{"formula": "Sc-for-W substitution in a freestanding 2H-phase WSe2 monolayer", "xc": "HSE", "remark": "such sites, shapes and spins missed their lab check", "nearest-neighbor distance of the Sc atom (to Se) in the +1 charge state [Å]": 2.60, "atomic charge of Sc by Bader partitioning, total charge +1 [e]": 1.68, "nearest-neighbor distance of the Sc atom (to Se) in the 0 charge state [Å]": 2.62, "atomic charge of Sc by Bader partitioning, total charge 0 [e]": 1.67, "nearest-neighbor distance of the Sc atom (to Se) in the -1 charge state [Å]": 2.61, "atomic charge of Sc by Bader partitioning, total charge -1 [e]": 1.66}